formula  symmetry  case  method  surface energy [J/m²]
Laves phase Cu3Mg2Si (10-10)  -  Mg2Cu termination above 2 Cu  r²SCAN  1.3
triclinic C10H8CoN6O4S2 (011)  P-1, #2  half a plane of S termination above half a plane of CN, half a plane of Co, half a plane of CN, half a plane of S and HO  r2SCAN+rVV10  0.3